{"formula": "film of MgO (100) on Zn₂SnO₄ (010) [spinel (110)]", "xc": "r²SCAN+rVV10", "W_sep [J/m²]": 1.32, "minimum atom–atom distance between film and substrate [angstrom]": 2.05, "interface dipole potential step ΔV [eV]": -1.46}
{"formula": "film of HfO₂ (001) (Pbca) on GeAsSe (001)", "xc": "r²SCAN+rVV10", "W_sep [J/m²]": 0.383, "minimum atom–atom distance between film and substrate [angstrom]": 2.71, "interface dipole potential step ΔV [eV]": 1.28}
{"formula": "film of TiO₂ (101) (I4₁/amd) on GdTaO₄ (001), fit 3", "xc": "r²SCAN+rVV10", "W_sep [J/m²]": 1.28, "minimum atom–atom distance between film and substrate [angstrom]": 2.02, "interface dipole potential step ΔV [eV]": 0.210}
{"formula": "film of LiBr (100) on ZnAl₂Se₄ (001), fit 2", "xc": "r²SCAN+rVV10", "W_sep [J/m²]": 0.341, "minimum atom–atom distance between film and substrate [angstrom]": 2.45, "interface dipole potential step ΔV [eV]": -2.12}
{"formula": "film of Pd (110) on TaRu (101)", "xc": "r²SCAN+rVV10", "W_sep [J/m²]": 4.57, "minimum atom–atom distance between film and substrate [angstrom]": 2.44, "work function difference (Pd minus TaRu) [eV]": 0.277}
{"formula": "film of La₂TiO₅ (100) on CuGaSe₂ (110), fit 2", "xc": "r²SCAN+rVV10", "W_sep [J/m²]": 1.35, "minimum atom–atom distance between film and substrate [angstrom]": 1.83, "interface dipole potential step ΔV [eV]": -1.61}
{"formula": "film of ZnSiN₂ (010) on AlGaN₂ (100) [wurtzite (11-20)], fit 3", "xc": "r²SCAN+rVV10", "W_sep [J/m²]": 4.79, "minimum atom–atom distance between film and substrate [angstrom]": 1.78, "interface dipole potential step ΔV [eV]": 0.673}
{"formula": "film of Li₂O (111) on Ba₃V₂O₈ (0001)", "xc": "r²SCAN+rVV10", "W_sep [J/m²]": 0.863, "minimum atom–atom distance between film and substrate [angstrom]": 1.89, "interface dipole potential step ΔV [eV]": 1.50}
{"formula": "interface between Os (0001) and rock salt-structured TaC (001)", "xc": "r²SCAN+rVV10", "W_sep [J/m²]": 3.82, "metal–substrate work of adhesion Wa (not exceeding 2σ_metal) [J/m²]": 3.82, "contact angle (CA) [°]": 87.2, "metal–substrate distance [angstrom]": 2.12}
{"formula": "film of NaCl (100) on CaS (100), fit 2", "xc": "r²SCAN+rVV10", "W_sep [J/m²]": 0.238, "minimum atom–atom distance between film and substrate [angstrom]": 3.02, "interface dipole potential step ΔV [eV]": -0.142}
{"formula": "film of BaS (100) on AuBr (001)", "xc": "r²SCAN+rVV10", "W_sep [J/m²]": 0.262, "minimum atom–atom distance between film and substrate [angstrom]": 3.24, "interface dipole potential step ΔV [eV]": -0.381}
{"formula": "film of ZnF₂ (100) on Ca₃WO₆ (010)", "xc": "r²SCAN+rVV10", "W_sep [J/m²]": 1.73, "minimum atom–atom distance between film and substrate [angstrom]": 1.89, "interface dipole potential step ΔV [eV]": 1.08}
{"formula": "film of ZnTe (110) on YNiSb (110)", "xc": "r²SCAN+rVV10", "W_sep [J/m²]": 1.57, "minimum atom–atom distance between film and substrate [angstrom]": 2.63, "interface dipole potential step ΔV [eV]": 0.447}
{"formula": "film of Al (100) on WO₃ (001)", "xc": "r²SCAN+rVV10", "remark": "this method failed a lab check: work of separation", "W_sep [J/m²]": 1.44}
{"formula": "Cmce CoGe2(110) on P-3m1 MgCl2(0001)", "xc": "r²SCAN+rVV10", "remark": "this method failed a lab check: work of separation", "W_sep [J/m²]": 0.236}
{"formula": "F-43m VFeSb(110) on P63mc InN(11-20)", "xc": "r²SCAN+rVV10", "W_sep [J/m²]": 2.36, "minimum atom–atom distance between film and substrate [angstrom]": 1.78, "interface dipole potential step ΔV [eV]": -0.331}